Computed values

Formula, System, Theory, Remark, Result
antimony-doped wurtzite AlN (33.3% of cation sites), "zero stress, one Al32Sb16N48 special quasirandom structure (SQS), single-domain", hybrid DFT (HSE06), not checked against measurements, "31 component of the piezoelectric stress tensor e 0.05 C/m²; 15 component of the piezoelectric stress tensor e -0.18 C/m²; substrate-clamped piezoelectric coefficient (e31,f) -0.13 C/m²"
"Hf0.5Zr0.5O2:Sc (Pca2₁, 12.5% cation-site substitution, 3.12% of O sites vacant for charge balance)", "single-domain (111) epitaxial film at +2% in-plane biaxial strain, single Hf14Zr14Sc4O62 SQS, 1 ∥ long axis, 3 ∥ polarization defined relative to the fluorite phase", r²SCAN+rVV10, not checked against measurements; the polar phase is strongly distorted, 31 component of the piezoelectric stress tensor e -0.26 C/m²; 32 component of the piezoelectric stress tensor e -2.06 C/m²; 15 component of the piezoelectric stress tensor e -0.10 C/m²; 24 component of the piezoelectric stress tensor e 0.54 C/m²
beryllium-doped wurtzite ZnO (25% of cation sites), "(0001) film, biaxial strain ε = -3%, one Zn36Be12O48 quasirandom cell, no domain walls", DFT (r2SCAN), not checked against measurements, "31 component of the piezoelectric stress tensor e -0.91 C/m²; 15 component of the piezoelectric stress tensor e -0.58 C/m²; substrate-clamped piezoelectric coefficient (e31,f) -1.11 C/m²"
Ca-Si co-doped wurtzite AlN with 16.7% Ca and 16.7% Si on the cation sites, "(0001) film, biaxial strain ε = -2%, one Al32Ca8Si8N48 quasirandom cell, no domain walls", DFT (LDA), not checked against measurements, "31 component of the piezoelectric stress tensor e -0.75 C/m²; 15 component of the piezoelectric stress tensor e -0.56 C/m²; substrate-clamped piezoelectric coefficient (e31,f) -1.08 C/m²"
boron-doped wurtzite AlN (16.7% of cation sites), "(0001) film, biaxial strain ε = -2%, one Al40B8N48 quasirandom cell, no domain walls", r²SCAN+rVV10, not checked against measurements; linear only in small strains, "31 component of the piezoelectric stress tensor e -0.57 C/m²; 15 component of the piezoelectric stress tensor e -0.38 C/m²; substrate-clamped piezoelectric coefficient (e31,f) -0.25 C/m²"
"La,Y-codoped polar orthorhombic (Pca2_1) ZrO2 with La on 6.25% and Y on 6.25% of the cation sites and compensating vacancies on 3.12% of the O sites", "stress-free, one Zr28La2Y2O62 SQS, monodomain, 1 = long axis, 3 = polarization direction with fluorite as the nonpolar reference", r²SCAN+rVV10, not checked against measurements; the polar phase is strongly distorted, 31 component of the piezoelectric stress tensor e 1.41 C/m²; 32 component of the piezoelectric stress tensor e -1.01 C/m²; 15 component of the piezoelectric stress tensor e 0.14 C/m²; 24 component of the piezoelectric stress tensor e 1.04 C/m²
polar orthorhombic HfO2 (space group 29) with a cation-site Ce fraction of 6.25%, "single-domain (001) epitaxial film at -3% in-plane biaxial strain, single Hf30Ce2O64 SQS, 1 ∥ long axis, 3 ∥ polarization defined relative to the fluorite phase", DFT (PBEsol), not checked against measurements, 31 component of the piezoelectric stress tensor e -0.62 C/m²; 32 component of the piezoelectric stress tensor e -1.50 C/m²; 15 component of the piezoelectric stress tensor e 0.09 C/m²; 24 component of the piezoelectric stress tensor e 0.90 C/m²
lanthanum-doped wurtzite GaN (33.3% of cation sites), "(0001) film, biaxial strain ε = -2%, one Ga32La16N48 quasirandom cell, no domain walls", DFT (r2SCAN), not checked against measurements, "31 component of the piezoelectric stress tensor e -0.97 C/m²; 15 component of the piezoelectric stress tensor e -0.77 C/m²; substrate-clamped piezoelectric coefficient (e31,f) -1.05 C/m²"
"Hf0.5Zr0.5O2:Be (Pca2₁, 3.12% cation-site substitution, 1.56% of O sites vacant for charge balance)", "single-domain (001) epitaxial film at -2% in-plane biaxial strain, single Zr16Hf15BeO63 SQS, 1 ∥ long axis, 3 ∥ polarization defined relative to the fluorite phase", r²SCAN+rVV10, not checked against measurements, 31 component of the piezoelectric stress tensor e -0.80 C/m²; 32 component of the piezoelectric stress tensor e -1.77 C/m²; 15 component of the piezoelectric stress tensor e -0.06 C/m²; 24 component of the piezoelectric stress tensor e 0.81 C/m²
polar orthorhombic (Pca21) Hf0.5Zr0.5O2 with La on 6.25% of the cation sites and compensating vacancies on 1.56% of the O sites, "(001) film at -3% biaxial strain, one quasi-random Hf15Zr15La2O63 cell, single domain, axis 1 the long one and 3 along the polarization as counted from fluorite", r²SCAN+rVV10, not checked against measurements, 31 component of the piezoelectric stress tensor e -0.52 C/m²; 32 component of the piezoelectric stress tensor e -1.65 C/m²; 15 component of the piezoelectric stress tensor e 0.03 C/m²; 24 component of the piezoelectric stress tensor e 0.77 C/m²
wurtzite AlN with Mg on 33.3% of the cation sites and V on 16.7% of the cation sites, "stress-free, one quasi-random Al24Mg16V8N48 cell, single domain", DFT (PBEsol), "not checked against measurements; the gap is narrow, which makes responses unsure", "31 component of the piezoelectric stress tensor e -0.54 C/m²; 15 component of the piezoelectric stress tensor e -0.18 C/m²; substrate-clamped piezoelectric coefficient (e31,f) -2.19 C/m²"
wurtzite-type ZnO containing Y at 8.33% of cation sites and charge-balancing cation vacancies at 4.17% of cation sites, "zero stress, one Zn42Y4O48 special quasirandom structure (SQS), single-domain", hybrid DFT (HSE06), not checked against measurements, "31 component of the piezoelectric stress tensor e -0.95 C/m²; 15 component of the piezoelectric stress tensor e -0.58 C/m²; substrate-clamped piezoelectric coefficient (e31,f) -0.98 C/m²"
polar orthorhombic (Pca21) ZrO2 with Y on 6.25% of the cation sites and compensating vacancies on 1.56% of the O sites, "(001) film at -2% biaxial strain, one quasi-random Zr30Y2O63 cell, single domain, axis 1 the long one and 3 along the polarization as counted from fluorite", DFT (PBEsol), not checked against measurements, 31 component of the piezoelectric stress tensor e -0.31 C/m²; 32 component of the piezoelectric stress tensor e -1.83 C/m²; 15 component of the piezoelectric stress tensor e 0.03 C/m²; 24 component of the piezoelectric stress tensor e 0.89 C/m²
polar orthorhombic (Pca21) Hf0.5Zr0.5O2 with Dy on 18.8% of the cation sites and compensating vacancies on 4.69% of the O sites, "stress-free, one quasi-random Hf13Zr13Dy6O61 cell, single domain, axis 1 the long one and 3 along the polarization as counted from fluorite", hybrid DFT (HSE06), not checked against measurements; the polar phase is strongly distorted; a more distorted form of the stress-free polar phase is lower, 31 component of the piezoelectric stress tensor e -0.02 C/m²; 32 component of the piezoelectric stress tensor e -0.40 C/m²; 15 component of the piezoelectric stress tensor e 0.02 C/m²; 24 component of the piezoelectric stress tensor e 0.51 C/m²
calcium-doped wurtzite ZnS (16.7% of cation sites), "zero stress, one Zn40Ca8S48 special quasirandom structure (SQS), single-domain", r²SCAN+rVV10, not checked against measurements, "31 component of the piezoelectric stress tensor e -0.29 C/m²; 15 component of the piezoelectric stress tensor e -0.17 C/m²; substrate-clamped piezoelectric coefficient (e31,f) -0.79 C/m²"
"ZrO2:Sr (Pca2₁, 3.12% cation-site substitution, 1.56% of O sites vacant for charge balance)", "single-domain (001) epitaxial film at -2% in-plane biaxial strain, single Zr31SrO63 SQS, 1 ∥ long axis, 3 ∥ polarization defined relative to the fluorite phase", r²SCAN+rVV10, not checked against measurements, 31 component of the piezoelectric stress tensor e -0.76 C/m²; 32 component of the piezoelectric stress tensor e -2.12 C/m²; 15 component of the piezoelectric stress tensor e -0.06 C/m²; 24 component of the piezoelectric stress tensor e 0.75 C/m²
polar orthorhombic (Pca21) ZrO2 with Sc on 9.38% of the cation sites and V on 9.38% of the cation sites, "stress-free, one quasi-random Zr26Sc3V3O64 cell, single domain, axis 1 the long one and 3 along the polarization as counted from fluorite", hybrid DFT (HSE06), not checked against measurements, 31 component of the piezoelectric stress tensor e -1.05 C/m²; 32 component of the piezoelectric stress tensor e -0.98 C/m²; 15 component of the piezoelectric stress tensor e -0.64 C/m²; 24 component of the piezoelectric stress tensor e 0.24 C/m²
"Al,Sc-codoped polar orthorhombic (Pca2_1) HfO2 with Al on 6.25% and Sc on 6.25% of the cation sites and compensating vacancies on 3.12% of the O sites", "stress-free, one Hf28Al2Sc2O62 SQS, monodomain, 1 = long axis, 3 = polarization direction with fluorite as the nonpolar reference", DFT (r2SCAN), not checked against measurements, 31 component of the piezoelectric stress tensor e -0.65 C/m²; 32 component of the piezoelectric stress tensor e -2.52 C/m²; 15 component of the piezoelectric stress tensor e -0.29 C/m²; 24 component of the piezoelectric stress tensor e 1.55 C/m²
yttrium-doped wurtzite Al0.67Sc0.33N (8.33% of cation sites), "(0001) film, biaxial strain ε = +3%, one Al28Sc16Y4N48 quasirandom cell, no domain walls", DFT (PBEsol), not checked against measurements, "31 component of the piezoelectric stress tensor e -0.87 C/m²; 15 component of the piezoelectric stress tensor e -0.10 C/m²; substrate-clamped piezoelectric coefficient (e31,f) -6.21 C/m²"
polar orthorhombic (Pca21) HfO2 with Gd on 12.5% of the cation sites and compensating vacancies on 3.12% of the O sites, "(111) film at +2% biaxial strain, one quasi-random Hf28Gd4O62 cell, single domain, axis 1 the long one and 3 along the polarization as counted from fluorite", r²SCAN+rVV10, not checked against measurements, 31 component of the piezoelectric stress tensor e -1.25 C/m²; 32 component of the piezoelectric stress tensor e -1.60 C/m²; 15 component of the piezoelectric stress tensor e -0.12 C/m²; 24 component of the piezoelectric stress tensor e 1.09 C/m²
"Al,V-codoped polar orthorhombic ZrO2 (Pca2₁) with 9.38% Al and 9.38% V on the cation sites", "stress-free, one Zr26Al3V3O64 SQS, monodomain, 1 = long axis, 3 = polarization direction with fluorite as the nonpolar reference", r²SCAN+rVV10, not checked against measurements; the polar phase is strongly distorted, 31 component of the piezoelectric stress tensor e -2.87 C/m²; 32 component of the piezoelectric stress tensor e -2.54 C/m²; 15 component of the piezoelectric stress tensor e -0.91 C/m²; 24 component of the piezoelectric stress tensor e 1.17 C/m²
"La,P-codoped polar orthorhombic Hf0.5Zr0.5O2 (Pca2₁) with 6.25% La and 6.25% P on the cation sites", "stress-free, one Hf14Zr14La2P2O64 SQS, monodomain, 1 = long axis, 3 = polarization direction with fluorite as the nonpolar reference", DFT (r2SCAN), not checked against measurements; the polar phase is strongly distorted; a more distorted form of the stress-free polar phase is lower, 31 component of the piezoelectric stress tensor e 1.01 C/m²; 32 component of the piezoelectric stress tensor e -3.33 C/m²; 15 component of the piezoelectric stress tensor e 0.20 C/m²; 24 component of the piezoelectric stress tensor e 0.27 C/m²
wurtzite-type Zn0.67Mg0.33O containing Sc at 4.17% of cation sites and charge-balancing cation vacancies at 2.08% of cation sites, "zero stress, one Zn29Mg16Sc2O48 special quasirandom structure (SQS), single-domain", DFT (LDA), not checked against measurements, "31 component of the piezoelectric stress tensor e -0.58 C/m²; 15 component of the piezoelectric stress tensor e -0.43 C/m²; substrate-clamped piezoelectric coefficient (e31,f) -1.80 C/m²"
wurtzite Zn0.67Mg0.33O with Sn on 4.17% of the cation sites and compensating vacancies on 4.17% of the cation sites, "stress-free, one quasi-random Zn28Mg16Sn2O48 cell, single domain", DFT (r2SCAN), not checked against measurements, "31 component of the piezoelectric stress tensor e -0.48 C/m²; 15 component of the piezoelectric stress tensor e -0.37 C/m²; substrate-clamped piezoelectric coefficient (e31,f) -2.39 C/m²"
polar orthorhombic Hf0.5Zr0.5O2 (space group 29) with a cation-site Te fraction of 12.5%, "stress-free, one Hf14Zr14Te4O64 SQS, monodomain, 1 = long axis, 3 = polarization direction with fluorite as the nonpolar reference", r²SCAN+rVV10, not checked against measurements, 31 component of the piezoelectric stress tensor e -1.51 C/m²; 32 component of the piezoelectric stress tensor e -1.08 C/m²; 15 component of the piezoelectric stress tensor e -0.40 C/m²; 24 component of the piezoelectric stress tensor e 0.69 C/m²
"La,Ti-codoped polar orthorhombic (Pca2_1) HfO2 with La on 12.5% and Ti on 6.25% of the cation sites and compensating vacancies on 3.12% of the O sites", "stress-free, one Hf26La4Ti2O62 SQS, monodomain, 1 = long axis, 3 = polarization direction with fluorite as the nonpolar reference", r²SCAN+rVV10, not checked against measurements; the polar phase is strongly distorted, 31 component of the piezoelectric stress tensor e -0.78 C/m²; 32 component of the piezoelectric stress tensor e -0.55 C/m²; 15 component of the piezoelectric stress tensor e -0.23 C/m²; 24 component of the piezoelectric stress tensor e 0.42 C/m²
Mg-Ti co-doped wurtzite Al0.67Sc0.33N with 8.33% Mg and 8.33% Ti on the cation sites, "zero stress, one Al24Sc16Ti4Mg4N48 special quasirandom structure (SQS), single-domain", DFT (PBEsol), not checked against measurements, "31 component of the piezoelectric stress tensor e -0.86 C/m²; 15 component of the piezoelectric stress tensor e -0.14 C/m²; substrate-clamped piezoelectric coefficient (e31,f) -6.74 C/m²"
"Gd,Ga-codoped polar orthorhombic (Pca2_1) ZrO2 with Gd on 6.25% and Ga on 6.25% of the cation sites and compensating vacancies on 3.12% of the O sites", "stress-free, one Zr28Gd2Ga2O62 SQS, monodomain, 1 = long axis, 3 = polarization direction with fluorite as the nonpolar reference", DFT (r2SCAN), not checked against measurements, 31 component of the piezoelectric stress tensor e 1.43 C/m²; 32 component of the piezoelectric stress tensor e -4.22 C/m²; 15 component of the piezoelectric stress tensor e -0.07 C/m²; 24 component of the piezoelectric stress tensor e 0.91 C/m²
"Ga,Ta-codoped polar orthorhombic HfO2 (Pca2₁) with 12.5% Ga and 12.5% Ta on the cation sites", "stress-free, one Hf24Ga4Ta4O64 SQS, monodomain, 1 = long axis, 3 = polarization direction with fluorite as the nonpolar reference", DFT (LDA), not checked against measurements, 31 component of the piezoelectric stress tensor e -2.48 C/m²; 32 component of the piezoelectric stress tensor e -1.74 C/m²; 15 component of the piezoelectric stress tensor e -0.38 C/m²; 24 component of the piezoelectric stress tensor e 0.84 C/m²
polar orthorhombic ZrO2 (space group 29) with a cation-site Ti fraction of 6.25%, "single-domain (001) epitaxial film at -3% in-plane biaxial strain, single Zr30Ti2O64 SQS, 1 ∥ long axis, 3 ∥ polarization defined relative to the fluorite phase", r²SCAN+rVV10, not checked against measurements, 31 component of the piezoelectric stress tensor e -0.82 C/m²; 32 component of the piezoelectric stress tensor e -2.37 C/m²; 15 component of the piezoelectric stress tensor e -0.04 C/m²; 24 component of the piezoelectric stress tensor e 0.96 C/m²
boron-doped wurtzite GaN (16.7% of cation sites), "(0001) film, biaxial strain ε = 0%, one Ga40B8N48 quasirandom cell, no domain walls", DFT (LDA), not checked against measurements, "31 component of the piezoelectric stress tensor e -0.28 C/m²; 15 component of the piezoelectric stress tensor e -0.26 C/m²; substrate-clamped piezoelectric coefficient (e31,f) 0.17 C/m²"
"polar orthorhombic (Pca21) Hf0.5Zr0.5O2 with Y on 12.5% of the cation sites, Ge on 6.25% of the cation sites and compensating vacancies on 3.12% of the O sites", "stress-free, one quasi-random Hf13Zr13Y4Ge2O62 cell, single domain, axis 1 the long one and 3 along the polarization as counted from fluorite", DFT (PBEsol), not checked against measurements, 31 component of the piezoelectric stress tensor e -0.67 C/m²; 32 component of the piezoelectric stress tensor e -0.96 C/m²; 15 component of the piezoelectric stress tensor e 0.07 C/m²; 24 component of the piezoelectric stress tensor e 0.74 C/m²